At the HSE06 on r²SCAN geometries level, an H atom (neighbours In at 1.81 Å (which has 4 O), Ga at 1.91 Å (4 O); nearest O at 2.42 and 2.56 Å) at interstitial H (charge -1; as H on metal; nearest metals In at 1.8 Å, Ga at 1.9 Å, Zn at 3.3 Å, In at 3.4 Å and In at 3.4 Å) in amorphous oxide with a metal composition of In:Ga:Zn = 2:2:1 (remark: such values missed their lab check, which had only other elements; a learned potential made the glass; usually not the lowest form at this charge; includes a lasting rearrangement of the glass) shows a ²H QCC (C_Q) of 0.064 MHz and a quadrupole asymmetry parameter η of 0.27. At the HSE06 level, a gallium vacancy complexed with a fluorine dopant on an oxygen site in β-gallium oxide (space group C2/m, no. 12) (in its lowest form at each charge) (remark: the supercell may bias an open shell's anisotropy; not checked against measurements) shows an ε(-1/-2) − E$_{VBM}$ at ΔV/V = -1.5% (hydrostatic) of 2.089 eV, an ε(-1/-2) − E$_{VBM}$ at ΔV/V = +1.5% (hydrostatic) of 2.001 eV, a (-1/-2) charge transition level above the VBM at -2% biaxial strain in the (001) plane of 2.001 eV, a (-1/-2) charge transition level above the VBM at +2% biaxial strain in the (001) plane of 1.913 eV, a (-1/-2) charge transition level above the VBM at -1% strain under uniaxial stress along [100] of 2.102 eV and a (-1/-2) charge transition level above the VBM at +1% strain under uniaxial stress along [100] of 1.982 eV. According to r2SCAN, the (32-53)-twin boundary in A3-structured Ru has a largest interstitial site radius, taken to the nearest atomic centre rather than the atom's surface of 2.04 angstrom. According to r²SCAN+rVV10, polar orthorhombic (Pca21) HfO$_2$ ((011) film at +2% biaxial strain, single domain, axis 1 the long one and 3 along the polarization as counted from fluorite) (remark: not checked against measurements) has a stiffness matrix element C44 of 95 GPa, a stiffness matrix element C55 of 79 GPa and a stiffness matrix element C66 of 127 GPa.